crystal & space group & system & observed & method & result \\
\hline
arsenopyrite-type FeAsTe & - & temperature: 600 K & - & r2SCAN & lattice thermal conductivity (a) 8.3 W/(m K); lattice thermal conductivity (b) 8.8 W/(m K); lattice thermal conductivity (c) 9.2 W/(m K) \\
SrGaTaO$_5$ & C2/c & temperature: 300 K & - & r2SCAN & lattice thermal conductivity 4.0 W/(m K); isotopically pure lattice thermal conductivity 4.0 W/(m K); lattice thermal conductivity in 100 nm grains 3.0 W/(m K); lattice thermal diffusivity 1.7 mm²/s; isochoric heat capacity 2.34 MJ/(m³ K); heat capacity weighted anharmonic linewidth percent of frequency 2.6 \\
BaAg$_2$Hg$_2$O$_4$ & P4/nbm & temperature: 300 K & - & r2SCAN & lattice thermal conductivity (a) 1.3 W/(m K); lattice thermal conductivity (b) 1.3 W/(m K); lattice thermal conductivity (c) 1.7 W/(m K) \\
RhPTe & P213 & at 300 K & - & r2SCAN & lattice thermal conductivity 23 W/(m K); isotopically pure lattice thermal conductivity 24 W/(m K); lattice thermal conductivity in 100 nm grains 9.7 W/(m K); lattice thermal diffusivity 12 mm²/s; isochoric heat capacity 2.01 MJ/(m³ K); heat capacity weighted anharmonic linewidth percent of frequency 0.29 \\
Li$_4$GeO$_4$ & Cmcm & temperature: 600 K & - & r2SCAN & lattice thermal conductivity (a) 4.8 W/(m K); lattice thermal conductivity (b) 4.3 W/(m K); lattice thermal conductivity (c) 5.8 W/(m K) \\
margarosanite (Ca$_2$PbSi$_3$O$_9$) & - & temperature: 300 K & - & r2SCAN & lattice thermal conductivity 1.9 W/(m K); isotopically pure lattice thermal conductivity 1.9 W/(m K); lattice thermal conductivity in 100 nm grains 1.5 W/(m K); lattice thermal diffusivity 0.86 mm²/s; isochoric heat capacity 2.18 MJ/(m³ K); heat capacity weighted anharmonic linewidth percent of frequency 2.4 \\
SrCrP2O7 & P21/c & at 300 K & - & r2SCAN+U & lattice thermal conductivity (a) 2.3 W/(m K); lattice thermal conductivity (b) 2.5 W/(m K); lattice thermal conductivity (c) 2.5 W/(m K) \\
ZnO & P3m1 & temperature: 300 K & ZnO (P63mc): thermal conductivity 54 W/(m K) (single crystal, along c, 300 K); ZnO (wurtzite, P63mc): thermal conductivity 60 W/(m K) (in the basal plane) & r2SCAN & lattice thermal conductivity (a) 37 W/(m K); lattice thermal conductivity (b) 37 W/(m K); lattice thermal conductivity (c) 33 W/(m K) \\